Calculated properties

Within one-shot HSE06 on r2SCAN+rVV10 orbitals and geometries, a freestanding (101)-oriented Hf$_{0.5}$Zr$_{0.5}$O$_{2}$ thin film 8 cation layers thick, cut from the ferroelectric orthorhombic Pca2_1 phase (polar axis c, Hf and Zr in alternate planes, 1×2 cell, with 1 × (F⁻ added on the positive face and O replaced by F on the negative face) per 74 Å² cell) (remark: not checked against measurements) is found to have an energy of the parent bulk crystal relative to the bulk monoclinic (P21/c) phase of 66.1 meV per cation and a shift in bulk-based ionization potential from the bare-slab value (averaged over both surfaces) of 0.72 eV. a slab model of the tetragonal ZrO$_{2}$ (100) surface (P42/nmc, free-standing, 8 cation layers) (indexed on a 3.6 × 3.6 × 5.2 Å cell, in-plane lattice relaxed, with areas as cut, bare) was studied in PBEsol on r2SCAN+rVV10 geometries (remark: not checked against measurements), where its energy of the parent bulk crystal relative to the bulk monoclinic (P21/c) phase equals 78.7 meV per cation. a freestanding (111)-oriented HfO$_{2}$ thin film 5 cation layers thick, cut from the ferroelectric orthorhombic Pca2_1 phase (polar axis c, with 1 HCl taken up on each face per 45 Å² cell) was studied in r2SCAN+rVV10 (remark: not checked against measurements), where its energy of the parent bulk crystal relative to the bulk monoclinic (P21/c) phase equals 44.8 meV per cation.